DFT results

## aqueous species Au(C$_{3}$H$_{4}$N$_{2}$)(H$_{2}$O)$_{3}$³⁺, square planar, singlet, ligand bound by 1 ring N, protonated at ring N; ligand, in any protonation state: imidazole
ωB97M-V/SMD//B3LYP-D4 with no outer waters results
Au–N(ring) Wiberg bond index: 0.55
smallest Au–O(water) Wiberg bond index (WBI): 0.31
max Wiberg BO for Au–aqua bonds: 0.41